Within HSE06+D3(BJ), the neutral selenium vacancy (V$_\text{Se}$) (site 3 of 7) in ordered HfS$_{0.25}$Se$_{1.75}$ (Pm) (simulation box of 24 atoms) (remark: doubtful: the moment doesn't fit the electron count, so bands are partly filled on this k-mesh) is found to have a theoretical largest gap near E$_{F}$ of 0.412 eV, a theoretical gap between the highest occupied and lowest unoccupied levels of 0.000 eV, a net spin magnetic moment per cell of 1.25 Bohr magnetons and a largest local magnetic moment (spin contribution) of 0.186 Bohr magnetons. CuS$_{4}$SrTa (P2$_{1}$/m) was studied in DD-RSH-CAM, where its theoretical largest gap near E$_{F}$ equals 4.011 eV and its theoretical gap between the highest occupied and lowest unoccupied levels equals 4.011 eV. BrMo$_{6}$S$_{7}$ (R$\bar{3}$) (large pair separation) was studied in HSE06 hybrid DFT, where its theoretical largest gap near E$_{F}$ equals 0.992 eV and its theoretical gap between the highest occupied and lowest unoccupied levels equals 0.000 eV. Within r2SCAN meta-GGA, the neutral sulfur vacancy (V$_\text{S}$) (next to 2 Cd and 4 Mg) in Cd$_{2}$Mg$_{2}$S$_{3}$Se (Cmmm) (simulation box of 32 atoms) is found to have a theoretical largest gap near E$_{F}$ of 1.117 eV and a theoretical gap between the highest occupied and lowest unoccupied levels of 1.117 eV. Boron at the germanium position (B$_\text{Ge}$) (site 2 of 2) in Ge$_{2}$N$_{4}$Si (P2$_{1}$/m) (1-in-8 replacement) was studied in DFT-LDA (remark: doubtful: the moment doesn't fit the electron count, so bands are partly filled on this k-mesh), where its theoretical largest gap near E$_{F}$ equals 3.044 eV and its theoretical gap between the highest occupied and lowest unoccupied levels equals 0.000 eV. Within HSE06 hybrid DFT, a neutral O vacancy in K3NiO2 (P41212) (24-atom cell) is found to have a theoretical largest gap near E$_{F}$ of 1.802 eV, a theoretical gap between the highest occupied and lowest unoccupied levels of 1.802 eV, a net spin magnetic moment per cell of 4 Bohr magnetons and a largest local magnetic moment (spin contribution) of 0.934 Bohr magnetons. Within r2SCANh, the neutral fluorine vacancy (V$_\text{F}$) (site 1 of 4) in F$_{4}$Ge$_{2}$O (Cc) (simulation box of 28 atoms) is found to have a theoretical largest gap near E$_{F}$ of 2.498 eV, a theoretical gap between the highest occupied and lowest unoccupied levels of 2.369 eV and a net spin magnetic moment per cell of 1 Bohr magnetons. Oxygen at the nitrogen position (O$_\text{N}$) (site 3 of 4) in In$_{2}$N$_{8}$Sc$_{3}$Y$_{3}$ (R$\bar{3}$m) (1-in-24 replacement) was studied in HSE06 hybrid DFT, where its theoretical largest gap near E$_{F}$ equals 1.351 eV and its theoretical gap between the highest occupied and lowest unoccupied levels equals 0.000 eV. Within HSE06 hybrid DFT, a neutral arsenic self-interstitial (As$_\text{i}$) in ordered GaAs$_{0.125}$Sb$_{0.875}$ (Amm2) (simulation box of 32 atoms) is found to have a theoretical largest gap near E$_{F}$ of 0.426 eV, a theoretical gap between the highest occupied and lowest unoccupied levels of 0.426 eV, a net spin magnetic moment per cell of 1 Bohr magnetons and a largest local magnetic moment (spin contribution) of 0.325 Bohr magnetons. Within HSE06 hybrid DFT, C substituting for O (next to 1 Ge) in Bi2Ge3O9 (P63/m) (1 in 18) is found to have a theoretical largest gap near E$_{F}$ of 2.852 eV, a theoretical gap between the highest occupied and lowest unoccupied levels of 2.852 eV, a net spin magnetic moment per cell of 2 Bohr magnetons and a largest local magnetic moment (spin contribution) of 1.073 Bohr magnetons. Within HSE06 hybrid DFT, tin at the arsenic position (Sn$_\text{As}$) in As$_{2}$B$_{3}$Sb (I$\bar{4}$m2) (1-in-10 replacement) is found to have a theoretical largest gap near E$_{F}$ of 1.330 eV and a theoretical gap between the highest occupied and lowest unoccupied levels of 0.000 eV. Si substituting for O in rock-salt BaO (Fm-3m) (12.5% Si) was studied in DD-r2SCANH, where its theoretical largest gap near E$_{F}$ equals 1.155 eV, its theoretical gap between the highest occupied and lowest unoccupied levels equals 0.000 eV, its net spin magnetic moment per cell equals 2 Bohr magnetons and its largest local magnetic moment (spin contribution) equals 0.519 Bohr magnetons. In the lab, undoped BaO (rocksalt, Fm-3m) shows a band gap of 4.0 eV. Br substituting for I in Na2ScO6I (R-3) (1 in 4) was studied in DFT (PBEsol), where its theoretical largest gap near E$_{F}$ equals 0.968 eV and its theoretical gap between the highest occupied and lowest unoccupied levels equals 0.968 eV. The neutral titanium vacancy (V$_\text{Ti}$) in S$_{2}$Ti (I4/m) (simulation box of 36 atoms) was studied in DD-PBE0, where its theoretical largest gap near E$_{F}$ equals 1.073 eV and its theoretical gap between the highest occupied and lowest unoccupied levels equals 1.073 eV. Experiment gives undoped S2Ti (C6 (CdI2 type), P-3m1) an optical gap of 0.7 eV (298 K, near-stoichiometric, slightly Ti-rich). Within HSE06 hybrid DFT, AsGa$_{6}$P$_{2}$Sb$_{3}$ (P1) is found to have a theoretical largest gap near E$_{F}$ of 0.683 eV and a theoretical gap between the highest occupied and lowest unoccupied levels of 0.683 eV. Within HSE06 hybrid DFT, a neutral F vacancy (6-fold site) in Cs2MoF5 (P4/mmm) (32-atom cell) (remark: doubtful) is found to have a theoretical largest gap near E$_{F}$ of 2.043 eV.